Computed values

## CoGaGe (Pnma)
MGGAC results
density of states within about 0.4 eV of the Fermi level: 0.556 states/eV per atom

## ZnWO4 (P2/c)
r²SCAN0 results
calculated widest gap near the Fermi level: 5.633 eV
calculated gap between filled and empty levels: 5.633 eV

## Be2F5Rb (C2, No. 5), H_i^0 center, 32-atom cell, μi = μi(pure element)
r2SCAN meta-GGA results
formation energy: 2.49 eV

## Y2AuIn8 (Cmmm), Zr substituting for Y, 1 in 6
WC results
density of states within about 0.4 eV of the Fermi level: 0.442 states/eV per atom

## ZrBrCl (R3m), sheet, 2 layers
r²SCAN+D3(BJ) results
calculated band gap: 0.77 eV

## InAl2P2Sb (I-4m2), (100) surface, 4.1 Å film
GGA-PBEsol results
ionization potential: 4.98 eV

## V8W (I4/mmm, No. 139), (1 0 0) facet, 8.9 Å thick film
WC results
density of states within about 0.2 eV of the Fermi level: 1.228 states/eV per atom

## cadmium germanium nitride (Pna21, No. 33), (0 1 0) facet, 10.3 Å thick film
HSEsol+SOC results
remark: doubtful: it includes the strain energy of another functional's geometry
surface energy: 1.70 J/m²